First-principles data

[optPBE-vdW] Ca4Ir2PdPtZn2 (Cm): enthalpy of formation = -0.69 eV per atom
[HSE06+D3(BJ)] rhombohedral Sb2Te3 (R-3m), +3.6% shear strain between [1-100] and [11-20]: E_strained − E_unstrained = 4.909 meV atom⁻¹, tangential stress = 1.237 GPa
[GGA-PBEsol] LiSr2CuO4 (P4/mmm, no. 123) (remark: doubtful): relative permittivity εr (electronic contribution, averaged over directions) = 5.313, direction-averaged n(0) = 2.305
[HISS] YAgHfS4 (Imma, no. 74): theoretical energy gap = 2.10 eV